{"formula": "TiHfN₂", "sg": "Cm", "xc": "DFT-r2SCAN", "formation energy from the elements [eV/atom]": -1.97}